Simulation summary

TaB$_2$(0001) on a CdCl$_2$(0001) substrate, fit 2 by r2SCAN+rVV10 → shortest distance across 3.38 Å, interface dipole 0.213 eV
monolayer HfS$_2$/Ti$_2$CCl$_2$ by r2SCAN+rVV10 with HSE06 band edges (remark: this method failed a lab check: a barrier's change between two contacts, against spectra) → electron barrier 0.253 eV, hole barrier 1.80 eV